Calculated properties

[DFT-LDA] K2TaCl6 (Fm-3m), +1% biaxial strain in the (110) plane, other dimensions held: density of states within about 0.2 eV of the Fermi energy = 0.955 states/eV per atom
[DFT (PBEsol)] U2BiN2 (I4/mmm), +2.4% biaxial strain in the (001) plane: density of states within about 0.2 eV of the Fermi energy = 1.808 states/eV per atom, spin polarisation of the electronic states near the Fermi level = 97.68 %, largest atomic spin magnetic moment = 1.215 μB, elastic strain energy = 14.99 meV/atom, ⟨σ∥⟩ (tension positive) = 5.161 GPa
[WC] Ta₆TiRu (I4/mmm, no. 139): density of states within about 0.2 eV of the Fermi energy = 1.040 states/eV per atom
[MS-B86bl] V2W2Mo3 (C2/m): density of states within about 0.2 eV of the Fermi energy = 0.502 states/eV per atom
[r2SCAN+D3(BJ)] Sb₃Te₄ (R3̄m, no. 166), at 1.5 gigapascals: density of states within about 0.2 eV of the Fermi energy = 0.462 states/eV per atom
[r2SCAN meta-GGA] TiCo7 (P-6m2) (remark: doubtful): density of states within about 0.2 eV of the Fermi energy = 0.893 states/eV per atom, spin polarisation of the electronic states near the Fermi level = -69.71 %, largest atomic spin magnetic moment = 1.883 μB
[DFT-LDA] MgPdAu₆ (I4/mmm, no. 139), -2.4% biaxial strain parallel to (001): density of states within about 0.2 eV of the Fermi energy = 0.286 states/eV per atom
[LDA (VWN)] D019 Fe₃Ga, moments aligned in the same direction: density of states within about 0.2 eV of the Fermi energy = 0.876 states/eV per atom, spin polarisation of the electronic states near the Fermi level = 21.12 %, largest atomic spin magnetic moment = 2.048 μB; vs experimental value: Fe3Ga (Fm-3m): ordered moment 2.18 μB (for Fe, 298 K, site D)
[DFT (PBEsol)] TiN (P6̄m2, no. 187): density of states within about 0.2 eV of the Fermi energy = 0.683 states/eV per atom, avg. Fermi velocity vF = 2.754 10⁵ m/s, spin polarisation of the electronic states near the Fermi level = 28.11 %, G_VRH = 168.4 GPa, Hill Young's modulus EH = 419.3 GPa, C11 = 519.4 GPa; vs experimental value: TiN (Fm-3m): shear modulus 173 GPa (Brillouin scattering), Young's modulus 340 GPa
[r2SCAN meta-GGA] Pt₃Ni₄ (C2/m, no. 12): density of states within about 0.2 eV of the Fermi energy = 1.009 states/eV per atom, spin polarisation of the electronic states near the Fermi level = -72.48 %, largest atomic spin magnetic moment = 0.872 μB
[HSE06 hybrid DFT] Li₈Ga (I4/mmm, no. 139) (remark: doubtful): density of states within about 0.2 eV of the Fermi energy = 0.316 states/eV per atom
[r2SCAN+rVV10] TaPdTe4 (Cm): density of states within about 0.2 eV of the Fermi energy = 0.537 states/eV per atom
[r2SCAN meta-GGA] MgZr₄N₅ (Immm, no. 71), +3% biaxial strain in (001), no Poisson relaxation: density of states within about 0.2 eV of the Fermi energy = 0.259 states/eV per atom, elastic strain energy = 36.76 meV/atom, ⟨σ∥⟩ (tension positive) = 15.57 GPa
[SOGGA11] Co₆Ag (C2/m, no. 12): density of states within about 0.2 eV of the Fermi energy = 1.185 states/eV per atom, spin polarisation of the electronic states near the Fermi level = -72.40 %, largest atomic spin magnetic moment = 1.653 μB
[DFT (PBEsol)] CoRu₈ (I4/mmm, no. 139): density of states within about 0.2 eV of the Fermi energy = 1.118 states/eV per atom, G_VRH = 200.3 GPa, Hill Young's modulus EH = 500.9 GPa, C11 = 637.2 GPa, C12 = 123.3 GPa, C13 = 242.7 GPa
[r2SCAN meta-GGA] Sc2InS (R-3m): density of states within about 0.2 eV of the Fermi energy = 0.478 states/eV per atom, avg. Fermi velocity vF = 4.397 10⁵ m/s
[HSE06 hybrid DFT] PtAuPb₂ (P3̄m1, no. 164): density of states within about 0.2 eV of the Fermi energy = 0.395 states/eV per atom, avg. Fermi velocity vF = 9.765 10⁵ m/s
[HSE06 hybrid DFT] LiHf₂Cl₆ (P3̄1m, no. 162), at 0.5 gigapascals: density of states within about 0.2 eV of the Fermi energy = 0.557 states/eV per atom
[r2SCAN-L] VCo₂Pt (P4/mmm, no. 123) (remark: doubtful): density of states within about 0.2 eV of the Fermi energy = 0.613 states/eV per atom, avg. Fermi velocity vF = 2.668 10⁵ m/s, spin polarisation of the electronic states near the Fermi level = -80.00 %, largest atomic spin magnetic moment = 1.035 μB
[MS-B86bl] Y₂NiAl₄Ge₂ (I4/mmm, no. 139), -3.6% biaxial strain in (110), no Poisson relaxation (remark: doubtful): density of states within about 0.2 eV of the Fermi energy = 0.333 states/eV per atom
[WC] Rh₅Sn₃ (Cmmm, no. 65), -3.6% biaxial strain in (001), no Poisson relaxation: density of states within about 0.2 eV of the Fermi energy = 0.565 states/eV per atom
[WC] V₃Pt (Pm3̄m, no. 221): density of states within about 0.2 eV of the Fermi energy = 1.531 states/eV per atom, avg. Fermi velocity vF = 2.801 10⁵ m/s
[r2SCAN+D3(BJ)-ATM] Mg₂La₂Sb₂P (I4/mmm, no. 139): density of states within about 0.2 eV of the Fermi energy = 0.341 states/eV per atom
[HSE12s] RhPtAl₂ (Fm3̄m, no. 225): density of states within about 0.2 eV of the Fermi energy = 0.491 states/eV per atom, avg. Fermi velocity vF = 6.827 10⁵ m/s